Simulation summary

a free-standing (101) film of 4 cation layers cut from polar orthorhombic (Pmn21) HfO2, indexed on a 3.4 × 5.1 × 3.8 Å cell, bare, faces named by its polarization as cut
functional: one-shot HSE06 on r2SCAN+rVV10 orbitals and geometries
remark: not checked against measurements
energy of the crystal that it was cut from relative to the bulk monoclinic (P21/c) phase: 136.2 meV per cation

free-standing (110) slab of tetragonal (P42/nmc) ZrO2 with 6 cation layers, 2×1 slab supercell, both faces clean, symmetry constraints on, (hkl) in the 3.6 × 3.6 × 5.2 Å setting
functional: PBEsol on r2SCAN+rVV10 geometries
remark: not checked against measurements
energy of the crystal that it was cut from relative to the bulk monoclinic (P21/c) phase: 78.7 meV per cation

free-standing (011) slab of polar orthorhombic (Pca21) Hf0.5Zr0.5O2 with 8 cation layers, bulk polarization along c, layer-by-layer Hf/Zr ordering, no adsorbates, face labels follow the as-cut polarization
functional: one-shot HSE06 on r2SCAN+rVV10 orbitals and geometries
remark: not checked against measurements
energy of the crystal that it was cut from relative to the bulk monoclinic (P21/c) phase: 66.1 meV per cation